* adsorbate-free Rh (111) facet, C atom (in C2H5Zn; bonded to 3 H and C) of the adsorbed product of the step ZnEt2 → ZnEt* + Et*, coverage 1.01 per nm²: r²SCAN ΔSCF on r²SCAN+rVV10 geometries (remark: not checked against measurements; the product may have lower forms) C 1s XPS chemical shift from C bound to 3 H and one C in gas-phase Zn(C2H5)2, with the work function of the surface before adsorption added -1.25 eV, initial-state part of the C 1s shift (relative to C bonded to 3 H and C in gaseous ZnEt2, after adding the adsorbate-free surface's work function) 0.59 eV, final-state (screening) part of the C 1s shift (relative to C bonded to 3 H and C in gaseous ZnEt2, after adding the adsorbate-free surface's work function) -1.84 eV